First-principles data

compound	case	method	result
Ce(HO2)2(H2O)5²⁺ (aq)	tricapped trigonal prismatic, singlet, ligand bound by 2 O and 2 OH, protonated at coordinated O ×2; ligand, in any protonation state: peroxide	B3LYP-D4/C-PCM with 12 explicit outer waters	⟨r(Ce–O_lig)⟩ 2.195 Å; mean bond length from Ce to the ligand's OH 2.466 Å; mean Ce–O(water) bond distance 2.524 Å; number of H-bonds donated to outer-shell waters 11; hydrogen-bond number NHB (donor: outer waters, acceptor: solute) 3
[Ce(H3SiO4)(H2O)7]³⁺(aq)	square antiprismatic, singlet, ligand bound by 1 O, protonated at O ×3; ligand, in any protonation state: silicate	B3LYP-D4/C-PCM with 12 explicit outer waters	⟨r(Ce–O_lig)⟩ 2.096 Å; mean Ce–O(water) bond distance 2.469 Å; number of H-bonds donated to outer-shell waters 13; hydrogen-bond number NHB (donor: outer waters, acceptor: solute) 3
aqueous-phase [Ce(HO2)3(H2O)4]+	roughly bicapped square antiprismatic, singlet, ligand bound by 3 O and 3 OH, protonated at coordinated O ×3; ligand, in any protonation state: peroxide	B3LYP-D4/C-PCM with 12 explicit outer waters	⟨r(Ce–O_lig)⟩ 2.252 Å; mean bond length from Ce to the ligand's OH 2.514 Å; mean Ce–O(water) bond distance 2.619 Å; number of H-bonds donated to outer-shell waters 11; hydrogen-bond number NHB (donor: outer waters, acceptor: solute) 8